DFT results

[HSE06 on r2SCAN geometries] InGaAs2, recoiling Ga atom, CuAu-ordered zinc blende structure, bonded to 4 As, 144-atom cell at 0 K, kicked about 3° off [111], 5° from pointing at a bonded neighbour, on a line that passes 0.2 Å from the As atom 2.5 Å ahead, one trajectory after a recoil of 13.1 eV (remark: not checked against measurements): stored defect energy after relaxation = 3.60 eV
[RPBE on r2SCAN geometries] hexagonal AlN (aluminium nitride) in P6_3mc, no. 186, Al knock-on, wurtzite phase, 106 eV PKA bonded to 4 N, 192 atoms, T = 0 K, launched ~3° off [0001] and 3° off the vector to a bonded neighbor, aimed to miss the N atom 1.9 Å ahead by 0.1 Å, one MD run (remark: not checked against measurements): stored defect energy after relaxation = 17.96 eV